r2SCAN+rVV10 run on HfZr3Bi4 (space group No. 59), magnesium on the bismuth site (Mg_Bi) (site 1 of 3), 1 in 16 finished: density of states within about 0.4 eV of the Fermi level = 0.557 states/eV per atom
HSE06 run on Fe3Sn, (10-10) film, about 9 Å thick, with Ge for the outermost Sn finished: net magnetic moment = 2.06 μB/atom